First-principles data

Zr4ZnSi (P4/mcc, No. 124) by r²SCAN -> hyperbolic window width 0.00 eV, average interband ε₂ between 800 and 2500 nm 39
LaNiAg2 (Cmcm, No. 63) by r²SCAN -> hyperbolic window width 0.00 eV, average interband ε₂ between 800 and 2500 nm 34
YZrNi4Ga2 (P-6m2, No. 187) by r²SCAN -> hyperbolic window width 0.00 eV, average interband ε₂ between 800 and 2500 nm 29
Sr3Mg2Au3Sn (Amm2, No. 38) by r²SCAN -> hyperbolic window width 0.00 eV, average interband ε₂ between 800 and 2500 nm 38
Sr3Zn2Al3 (Cmcm, No. 63) by r²SCAN -> hyperbolic window width 0.00 eV, average interband ε₂ between 800 and 2500 nm 28
HfVRh6 (P4/mmm, No. 123) by r²SCAN -> hyperbolic window width 0.00 eV, average interband ε₂ between 800 and 2500 nm 56
HoCo3Cu2 (P6/mmm) by r²SCAN -> hyperbolic window width 0.00 eV, average interband ε₂ between 800 and 2500 nm 41
NiIr4In5 (P4/mmm) by r²SCAN -> hyperbolic window width 0.00 eV, average interband ε₂ between 800 and 2500 nm 25
BaMg3Zn (P63/mmc) by r²SCAN -> hyperbolic window width 0.00 eV, average interband ε₂ between 800 and 2500 nm 35
Ru4Ga3Sn (P4/mmm, No. 123) by r²SCAN -> hyperbolic window width 0.00 eV, average interband ε₂ between 800 and 2500 nm 6.2
Y2In5Ga (Pbam, No. 55) by r²SCAN -> hyperbolic window width 0.00 eV, average interband ε₂ between 800 and 2500 nm 38
CaNi4Zn (P-6m2, No. 187) by r²SCAN -> hyperbolic window width 0.00 eV, average interband ε₂ between 800 and 2500 nm 46
Mg3AgZn (Cmcm, No. 63) by r²SCAN -> hyperbolic window width 0.00 eV, average interband ε₂ between 800 and 2500 nm 42
Ba2Zn3Al2 (C2/m, No. 12) by r²SCAN -> hyperbolic window width 0.00 eV, average interband ε₂ between 800 and 2500 nm 37
Fe3Co4Ga (P4/mmm) by r²SCAN -> hyperbolic window width 0.00 eV, average interband ε₂ between 800 and 2500 nm 20
Ti6InSb2 (P-62m) by r²SCAN -> hyperbolic window width 0.00 eV, average interband ε₂ between 800 and 2500 nm 39